DFT results

When a Ba_Cs center (site 2 of 2) in tetragonal CsF4Fe (P4/nmm, no. 129) (1 in 4) is calculated with r2SCAN meta-GGA (remark: not the ground state), the total spin magnetic moment of the cell is 19 μ_B and the largest single-site spin moment (m_max) is 4.172 μ_B. When monoclinic MoNb2W8(001) (C2/m, no. 12) (13.7 Å film) is calculated with r2SCAN meta-GGA, the γ_surf is 3.76 J/m^2. We ran r2SCAN meta-GGA on Ru4TaNb3C6 (P1) and found that its density of states within about 0.4 eV of the Fermi energy is 0.378 states/eV per atom and its formation energy referenced to the C2/m phases of Ru2Ta2C3 and Ru2Nb2C3 is -0.459 meV/atom. When a V_Sb^{×} center in triclinic Ge2S3Sb (P-1, no. 2) (36-atom cell, from the pure elements) is calculated with PET-OMat-S (machine-learned potential) (remark: doubtful: it includes the strain energy of another functional's geometry), the energy of formation is -0.22 eV. We ran HSE06 hybrid DFT on cubic AgBaPdSr(110) (F-43m, no. 216) (8.1 Å film) (remark: doubtful: it includes the strain energy of another functional's geometry) and found that its γ_surf is 0.44 J/m^2. When Ba4In4As3P (Pm) is calculated with r2SCAN meta-GGA, the theoretical density is 5.508 g/cm³, the avg. NN distance rNN is 2.872 Å, the cell parameter a is 7.878 Å, the lattice parameter b is 5.063 Å, the unit cell dimension c is 9.558 Å and the β angle of the conventional unit cell is 90.49 degrees. When a neutral Au vacancy (4-fold site) in LaAu2Ge2 (P4/nmm) (30-atom cell) is calculated with DFT (PBEsol), the density of states within about 0.4 eV of the Fermi energy is 0.403 states/eV per atom. When cubic MgRh4Se8(001) (F-43m, no. 216) (5.2 Å film) is calculated with r2SCAN meta-GGA, the γ_surf is 0.45 J/m^2.